Simulation summary

trigonal Cr3H3SiCO6 (space group P-3, no. 147) by r²SCAN+U+rVV10 → largest atomic moment 2.39 μB, magnetisation 0.00 T, lead of parallel spins over the best other order -80 meV per magnetic atom
LiTi3O4 (space group C2/m) by r2SCAN (remark: the magnetic order is undecided) → largest atomic moment 0.25 μB, magnetisation 0.00 T, size of the spin polarisation at Fermi level 0.00 %, lead of parallel spins over the best other order -1 meV per magnetic atom